Task: estimate the HSE06 on r²SCAN geometries result for an O atom (bonded to 1 Ga and 3 Zn; to 1 Ga and 2 Zn without the defect; 3.73 Å from the defect) at an O vacancy holding two H (charge 0; as two H on metals; the missing O was bonded to 1 In, 1 Ga and 2 Zn; nearest metals Ga at 1.9 Å, Zn at 2.1 Å, Zn at 3.1 Å, In at 3.3 Å and In at 3.4 Å) in amorphous InGaZnO<sub>4</sub> quenched at 270 K/ps (remark: such values missed their lab check; a learned potential made the glass; includes a lasting rearrangement of the glass).
Answer: ¹⁷O QCC (C_Q) -3.94 MHz

Task: estimate the r²SCAN+rVV10 result for a surface Al atom (bonded to 5 O; 1.4 Å below the adsorbate-free surface's top heavy atom) beside the adsorbed product of the step O-H* + WF6 → O-WF5* + HF on hydroxylated α-Al2O3(0001), with 15.3 bridging OH per nm² (coverage 0.73 per nm²) (remark: the product may have lower forms).
Answer: Al-O bond length (min) 1.80 angstrom and largest bond length d(Al–O) 1.89 angstrom

Q: What does r²SCAN-D4//ωB97X-D3(BJ) give for the gas-phase dissociative ionization e⁻ + GaMe2(NSi2H6) → GaMe(NSi2H6)⁺ + CH3 + 2 e⁻ (remark: not checked against measurements)?
A: The minimum energy thermochemically required for the reaction at 0 K is 9.33 eV.

Q: What does harmonic transition-state theory on RPBE//rev-vdW-DF2 give for the reaction SiH2OC(CH3)(CHC(CH3)(O))* → acac* + SiH2* on Rh(211) (acac: acetylacetonate) (remark: the barrier may be too low, as DFT didn't follow the whole path)?
A: The log10 k<sub>fwd</sub> (s⁻¹) at 200 °C is 7.7, the log10 k<sub>fwd</sub> (s⁻¹) at 300 °C is 8.9, the log10 k<sub>fwd</sub> (s⁻¹) at 400 °C is 9.7 and the common logarithm of the rate constant of the back reaction in s⁻¹ per site, at 300 °C and unit coverages is 6.4.